First-principles data

| compound | system | functional | remark | Ta 4f7/2 relative binding energy (substrate line set to zero) [eV] | Ta 4f7/2 core-level shift excluding final-state screening, relative to the same line of the substrate [eV] | Ta 4f7/2 core-level shift from the substrate line (final-state part only) [eV] |
|---|---|---|---|---|---|---|
| TaN(100) (cubic, clean, distorted) | surface Ta atom (bonded to 5 N, and to N of the adsorbate; level with the adsorbate-free surface's top heavy atom) beside adsorbed atomic N, coverage 0.65 per nm² | r2SCAN ΔSCF on r2SCAN+rVV10 geometries | its lab check passed, but had no case like this; the thin slab distorts; the surface is metastable, as it has a lower form; the slab is probably too thin, so it may be 0.4 eV off; a bond of the surface opens | -0.89 | -1.74 | 0.85 |